{"formula": "TaAgTl₂S₄", "sg": "C2/c", "xc": "r2SCAN+rVV10", "bulk modulus [GPa]": 22}
{"formula": "CoCeSi", "sg": "P4/nmm", "xc": "PBE", "bulk modulus [GPa]": 78}
{"formula": "CoNiPd2Sn4", "sg": "P2/m", "xc": "r2SCAN", "bulk modulus [GPa]": 123}
{"formula": "InAuLu₂", "sg": "Fm-3m", "xc": "r2SCAN", "bulk modulus [GPa]": 85}